First-principles data

Formula  System  Theory  Remark  Ea for desorption of the gaseous product (Arrhenius, 250 °C) [eV]  log10 k in s⁻¹ for the product desorption step at 250 °C
amorphous SiO2 slab with a coverage of 4.1 OH nm⁻², holding the O-Ru(PhEt)(Et-chd·H)* complex from addition of Ru(PhEt)(Et-chd) to O-H*  reaction Ru(PhEt)(Et-chd·H)* + H2 → RuH(PhEt)* + Et-chd·H2, lateral cell area 1.45 nm², under 10 Pa of gas  transition-state theory on ωB97M-V//r2SCAN+rVV10  not checked against measurements; one patch of a glass that a learned potential made; the precursor's own reaction is doubtful; the slab has a lower form  0.72  10.5